First-principles data

Ir_2 on TiN(111) whose next N layer is fully replaced by F, putative ground state, reactive adsorption included / r2SCAN+rVV10 (remark: it reacts with the surface, and a lower structure may well be missing; an idealized termination) / r_min(Ir-Ir) within the cluster: 2.58 Å / shortest interatomic distance to F in the surface: 1.92 Å / Q_Bader of the cluster: -0.88 e / total Hirshfeld spin moment of the cluster: 0.0 μ_B / cluster–substrate binding energy excluding the relaxation of the detached cluster (positive = bound): 6.63 eV
3-atom iridium nucleus on the clean GaN(10-10) surface, lowest in energy among the flat-lying isomers / r2SCAN+rVV10 / r_min(Ir-Ir) within the cluster: 2.40 Å / shortest interatomic distance to N in the surface: 2.01 Å / Q_Bader of the cluster: -0.13 e / total Hirshfeld spin moment of the cluster: 2.6 μ_B / cluster–substrate binding energy excluding the relaxation of the detached cluster (positive = bound): 8.38 eV
Ir_4 on single-layer MoSe2, lowest in energy among the flat-lying isomers / r2SCAN+rVV10 / r_min(Ir-Ir) within the cluster: 2.43 Å / shortest interatomic distance to Se in the surface: 2.30 Å / Q_Bader of the cluster: -0.06 e / total Hirshfeld spin moment of the cluster: 3.6 μ_B / cluster–substrate binding energy excluding the relaxation of the detached cluster (positive = bound): 3.72 eV
2-atom iridium nucleus on the clean IrO2(110) surface, lowest in energy among the flat-lying isomers / r2SCAN+rVV10 (remark: the thin slab distorts) / r_min(Ir-Ir) within the cluster: 2.41 Å / shortest interatomic distance to O in the surface: 1.93 Å / Q_Bader of the cluster: 0.87 e / total Hirshfeld spin moment of the cluster: 0.8 μ_B / cluster–substrate binding energy excluding the relaxation of the detached cluster (positive = bound): 7.12 eV